Simulation summary

tetragonal USbBi (P4/nmm), +3.6% (001) biaxial strain, out-of-plane dimension fixed
functional: SCAN+rVV10
density of states within about 0.4 eV of the Fermi energy: 2.345 states/eV per atom
max. atomic spin moment ms: 2.509 Bohr magnetons